{"compound": "Ca2SeH2", "space_group": "I4/mmm", "method": "DFT (r2SCAN)", "theoretical lowest direct bandgap [eV]": 2.698}
{"compound": "PbInN", "space_group": "P4/nmm", "method": "optB86b-vdW", "DOS near EF (about ±0.2 eV) [states/eV per atom]": 0.371}
{"compound": "CsAgTe", "space_group": "P63/mmc", "method": "DFT (PBEsol)", "E_f [eV/atom]": -0.6}
{"compound": "YRu", "space_group": "P63/mmc", "method": "DFT (PBEsol)", "⟨ρλ⟩ (orientational average) [10⁻¹⁶ Ω m²]": 14.42, "in-plane ρ0 × λ (⊥ c) [10⁻¹⁶ Ω m²]": 38.86, "ρ × λ parallel to the c axis [10⁻¹⁶ Ω m²]": 6.389, "Poisson's ratio (Hill)": 0.331, "polycrystalline longitudinal sound velocity [km s⁻¹]": 4.826, "transverse elastic wave velocity in the polycrystal [km s⁻¹]": 2.423}
{"compound": "Hg2Zn3Se4Te", "space_group": "R3m", "system": "P = 8 GPa", "method": "hybrid DFT (HSE06)", "theoretical lowest direct bandgap [eV]": 0.806}
{"compound": "Zr2AuC", "space_group": "P63/mmc", "method": "HISS", "DOS near EF (about ±0.2 eV) [states/eV per atom]": 0.712}
{"compound": "HfTiGa2Sb2", "space_group": "Imma", "method": "DFT (r2SCAN)", "DOS near EF (about ±0.4 eV) [states/eV per atom]": 0.706, "highest phonon frequency at q = 0 for the cell used in the calculation [cm^-1]": 226.6, "TiGaSb–HfGaSb mixing energy (P4/nmm endmembers as reference) [meV atom⁻¹]": 15.53}
{"compound": "Ba3SrC8", "space_group": "C2", "method": "DFT (r2SCAN)", "ρ [g/cm^3]": 3.680, "average nearest-neighbour interatomic distance [Å]": 1.803, "a [Å]": 15.50, "lattice parameter b [Å]": 4.634, "lattice constant c [Å]": 7.534, "β (conventional cell) [deg]": 96.73}
{"compound": "KBaSb", "space_group": "F-43m", "method": "DFT (r2SCAN)", "lowest zone-centre optic mode frequency (negative when imaginary) [cm^-1]": 93.05, "direction-averaged lattice contribution to the thermal conductivity at room temperature [W/(m K)]": 2.934, "direction-averaged lattice contribution to the thermal conductivity at room temperature with every element isotopically pure [W/(m K)]": 2.946}
{"compound": "CaMg2La", "space_group": "Fm-3m", "method": "LDA (VWN)", "theoretical electronic band gap [eV]": 0.0}
{"compound": "CaSn2O5", "space_group": "Cmcm", "method": "DFT (r2SCAN)", "lowest zone-centre optic mode frequency (negative when imaginary) [cm^-1]": 76.70}
{"compound": "HfPtSi", "space_group": "Pnma", "method": "DFT (r2SCAN)", "B0 [GPa]": 208}